When hexagonal Na3P (P63/mmc) is calculated with HSE06, the calculated band gap is 1.13 eV.